1. moganite-type AlPO$_4$: derived from the study of a defect (r2SCAN, against HSE06's band edges), and from the study of self-trapping (r2SCAN, with the carrier's self-interaction removed) cost of replacing a hole by a proton -1.25 eV
2. K2Zn2O3 (P21/c): derived from the study of a defect (r2SCAN, against HSE06's band edges), and from the study of self-trapping (r2SCAN, with the carrier's self-interaction removed) cost of replacing a hole by a proton -0.97 eV
3. AgTaP2O6(P2O7) (P212121): derived from the study of a defect (r2SCAN, against HSE06's band edges), and from the study of self-trapping (r2SCAN, with the carrier's self-interaction removed) cost of replacing a hole by a proton -0.20 eV
4. InAlO$_3$ (P6$_3$/mmc), H interstitial: derived from the study of a defect (r2SCAN, against HSE06's band edges), and from the study of self-trapping (r2SCAN, with the carrier's self-interaction removed) cost of replacing a hole by a proton -0.68 eV
5. K2NiF4-type Ba$_2$ZrO$_4$, H interstitial: derived from the study of a defect (r2SCAN, against HSE06's band edges), and from the study of self-trapping (r2SCAN, with the carrier's self-interaction removed) cost of replacing a hole by a proton -1.23 eV